Calculated properties

1. CuZn2GaTe4 (space group I-42m): DFT (PBEsol) cell volume per atom 27.3 A^3/atom
2. In2GaAlAs4 (space group I-4): MGGAC theoretical E$_{g}$ 1.82 eV
3. RbAlC2O6 (space group R-3): mBJ (remark: doubtful) directionally averaged hole effective mass (harmonic mean) 6.789 m_0
4. ordered In$_{0.5}$Ga$_{0.5}$YN$_{2}$ (space group R3m), +3.6% uniaxial strain along [11-20]: DFT (r2SCAN) cell volume per atom 16.0 A^3/atom